Within DFT-PBEsol, Al2B3As4P in Cm (remark: doubtful: the gap is so narrow that the bands may be inverted) is found to have an electron effective mass of 0.36 electron masses.
a M'-YTaO4(010) slab in P2/c (16.3 Å slab) was studied in DFT-PBE (remark: doubtful: it includes the strain energy of another functional's geometry), where its surface energy equals 0.5 J/m².
Within DFT (LDA), a theta-Al2Cu(100) slab in I4/mcm (12.0 Å slab) (remark: doubtful: it includes the strain energy of another functional's geometry) is found to have a surface energy of 1.6 J/m².
Within rev-vdW-DF2, hexagonal Co2Al5 intermetallic in P6_3/mmc is found to have a density of states within about 0.4 eV of the Fermi level of 0.275 states/eV per atom.
MoAl5 in P6322 was studied in DFT-PBE, where its density of states within about 0.4 eV of the Fermi level equals 0.198 states/eV per atom.
Within DFT-PBEsol, monoclinic Al2B3As2P3 in Cm is found to have an energy of mixing from Al2B3P5 and Al2B3As5 in the Cm structure of 16.15 meV/atom.
hexagonal Ti5Ga4 intermetallic in P6_3/mcm was studied in DFT-r2SCAN, where its lattice constant a equals 7.822 Å and its lattice constant c equals 5.394 Å. Measurements on it find a = 7.861, c = 5.452 Å (Ti5Ga4 type).
Within DFT-PBEsol, cubic NaBaSrO6Cl in F-43m is found to have a shear modulus (Hill average) of 55.15 GPa, a Young's modulus (Hill average) of 139.4 GPa, a highest zone-centre vibration of the computed cell of 655.3 cm⁻¹ and an energy of mixing from NaSr2O6Cl and NaBa2O6Cl in the Fm-3m structure of 12.68 meV/atom.
orthorhombic HfZrAl intermetallic in Ima2 was studied in MACE-MPA-0 (machine-learned potential), where its shear modulus (Hill average) equals 32.71 GPa and its Young's modulus (Hill average) equals 89.02 GPa.
orthorhombic SnHf2SiO8 in Pmmm was studied in DFT-PBE, where its electron effective mass equals 0.38 electron masses.
monoclinic Ba2FeNiF8 (barium iron nickel fluoride) in Cm was studied in DFT-PBEsol, where its mean distance from Ni to its 6 nearest neighbours equals 2.038 Å and its mean distance from Fe to its 6 nearest neighbours equals 2.032 Å.
A neutral C-on-Si antisite defect in cubic Si4Ge3C in P-43m (64-atom supercell) was studied in DFT-PBE, where its density of states within about 0.4 eV of the Fermi level equals 0.119 states/eV per atom.